Computed values

Crystal	Theory	Remark	Thermochemical threshold E$_{th}$(0 K) [eV]
gas-phase dissociative electron attachment e⁻ + Ge(OH)(OiPr) → Ge(OH)⁻ + OiPr	ωB97M-V//ωB97X-D3(BJ)	not checked against measurements	3.49